Simulation summary

titanium substituting for Sc at the Σ3 (112)[1-10] symmetric tilt grain boundary in L1₂ Al3Sc, 0.61 solute atoms/nm² | RPBE (remark: not checked against measurements) | segregation energy relative to the equivalent site in bulk Al3Sc (negative if bound), most stable site: -0.41 eV